## RbSrH2F in P4/mmm
PBEsol results
lowest zone-center optical phonon frequency (negative if imaginary): -42.69 1/cm
average high-frequency dielectric constant: 2.794
directionally averaged long-wavelength refractive index: 1.672
linear birefringence (e-ray index minus o-ray index): -0.044

## ordered PbS0.75Te0.25 in Amm2
OFR2 results
calculated energy gap: 0.35 eV